Q: What does PBEsol give for brownmillerite-type In2Sr2O5 (uniaxially strained by -0.5% along [010]) (remark: doubtful)?
A: The hole mass (harmonic mean over directions) is 0.723 m_e.

Task: estimate the LDA result for Ba2SiS4 in Ama2, no. 40.
Answer: hole mass (harmonic mean over directions) 1.173 m_e

Task: estimate the SCAN result for Cd2PbSSe2 in Cm, no. 8 (lattice parameters set to HgCd2SSe2 values).
Answer: hole mass (harmonic mean over directions) 0.893 m_e

Task: estimate the SCAN result for AuAgLa2O4 in P-1, no. 2 (uniaxially strained by +1% along [010]).
Answer: hole mass (harmonic mean over directions) 0.847 m_e

Q: What does TASK give for Si2N2O in Cmc21 (+2.4% shear strain between [100] and [010])?
A: The hole mass (harmonic mean over directions) is 2.102 m_e.

Q: What does BEEF-vdW give for C7H3IN4 in P21, no. 4 (under an applied pressure of 4.5 GPa)?
A: The hole mass (harmonic mean over directions) is 0.972 m_e.

Q: What does EV93 give for Pb2MgCaP4 in I-4, no. 82?
A: The hole mass (harmonic mean over directions) is 0.437 m_e.

Task: estimate the PBEsol result for β-MoMgO4 (uniaxially strained by +3% along [100]) (remark: doubtful).
Answer: hole mass (harmonic mean over directions) 5.859 m_e

Task: estimate the r2SCAN+D3(BJ) result for CO2 in Pa-3, no. 205.
Answer: hole mass (harmonic mean over directions) 4.274 m_e, shear modulus (Hill average) 6.59 GPa, Young's modulus (Hill average) 16.94 GPa, elastic constant C11 21.02 GPa and elastic constant C12 9.13 GPa
Experiment gives it a Young's modulus of 13.12 GPa (solid, 80 K).

Task: estimate the r2SCAN+D3(BJ) result for CH6F6N3As in R-3m, no. 166 (remark: doubtful).
Answer: hole mass (harmonic mean over directions) 6.283 m_e

Task: estimate the LAK result for TlY2RbSe4 in P-6m2, no. 187 (-1% (11-20) biaxial strain).
Answer: hole mass (harmonic mean over directions) 0.835 m_e

Task: estimate the PBEsol result for Cs2SnPbSe6 in P1 (+1% biaxial strain in the (001) plane).
Answer: hole mass (harmonic mean over directions) 1.655 m_e, energy relative to the unstrained cell 0.393 meV/atom and mean in-plane stress, positive in tension 0.194 GPa

Q: What does rVV10 give for C10H5Cl2NO2 in P-1, no. 2 (under an applied pressure of 2 GPa) (remark: doubtful: two programs disagree under rVV10)?
A: The hole mass (harmonic mean over directions) is 4.242 m_e.

Q: What does LDA give for OF2 in Pnma, no. 62?
A: The hole mass (harmonic mean over directions) is 4.506 m_e.

Q: What does HLE16 give for C5H5ClIAs in P21/m, no. 11 (remark: doubtful)?
A: The hole mass (harmonic mean over directions) is 4.075 m_e.

Q: What does r2SCAN give for LuCa2SbO6 in C2/m, no. 12 (remark: doubtful)?
A: The hole mass (harmonic mean over directions) is 1.635 m_e.

Task: estimate the PBEsol result for VGaO4 in Pnc2, no. 30 (lattice parameters set to GaNbO4 values).
Answer: hole mass (harmonic mean over directions) 1.905 m_e

Q: What does r2SCAN+rVV10 give for Nb4NaK3O12 in Im-3m, no. 229 (remark: doubtful)?
A: The hole mass (harmonic mean over directions) is 1.481 m_e.

Task: estimate the LDA result for Sn2TeO5 in P-421c.
Answer: hole mass (harmonic mean over directions) 3.660 m_e

Q: What does TASK give for CsHgTlCl6 in P312 (remark: doubtful)?
A: The hole mass (harmonic mean over directions) is 5.804 m_e.

Q: What does MS2 give for MgZnS2 in Pmc21 (-2.4% uniaxial strain along [010])?
A: The hole mass (harmonic mean over directions) is 0.690 m_e.

Task: estimate the PBEsol result for FeNaAs2O6 in R3, no. 146 (remark: not the ground state).
Answer: hole mass (harmonic mean over directions) 5.819 m_e and largest spin moment on one atom 3.918 μB

Q: What does PBEsol+D3 give for CsCl-type SrO (under an applied pressure of 5 GPa)?
A: The hole mass (harmonic mean over directions) is 0.657 m_e.

Q: What does MS0 give for ScCs2I5 in P4/mmm, no. 123 (remark: doubtful)?
A: The hole mass (harmonic mean over directions) is 1.002 m_e.